Calculated properties

A Zr atom (in C7H12NZr; bonded to H, N and 5 C, and to 2 O of the surface) of the adsorbed product of the step O-Zr(C5H5)(NMe2)2* → O-ZrH(C5H5)(NMe2)* + MeN=CH2 (earlier: ZrCp(NMe2)3 binds at O-H and loses NMe2 as HNMe2) on hydroxylated monoclinic ZrO2(-111) surface (4.5 bridging OH/nm²) (adsorption density 0.75 nm⁻²) was studied in r²SCAN on r²SCAN+rVV10 geometries (remark: the product may have lower forms), where its Bader atomic charge q(Zr) in the electronic ground state equals 2.31 e, its q_Bader(Zr) with the core hole (hole charge included) equals 2.20 e and its number of electrons gained by the adsorbate on core-hole formation from Bader analysis, which overestimates the charge transfer equals 0.43.
Within r²SCAN on r²SCAN+rVV10 geometries, a Zr atom (in C6H18N3Zr; bonded to 3 N, and to 2 O of the surface) of the adsorbed product of the step Zr(NMe2)4 → Zr(NMe2)3* + NMe2* on clean wz-ZnO(10-10) surface (adsorption density 0.75 nm⁻²) (remark: the product may have lower forms) is found to have a Bader atomic charge q(Zr) in the electronic ground state of 2.44 e, a q_Bader(Zr) with the core hole (hole charge included) of 2.35 e and a number of electrons gained by the adsorbate on core-hole formation from Bader analysis, which overestimates the charge transfer of 0.45.